Formula  Space group  System  Method  Remark  N(E) within ~0.4 eV of EF [states/eV per atom]
Ni3PdPt4Si8  Pm  biaxially strained by -2.4% in the (001) plane  GGA-PBE  -  0.277
Ga4Co  Im-3m  -  rVV10  -  0.760
ordered Hf0.25Zr0.5Ti0.25Si2  Cm  -  r²SCAN  -  0.235
HfZrCr4N6  P3m1  on the lattice of HfZrTi4N6  RPBE  doubtful  0.837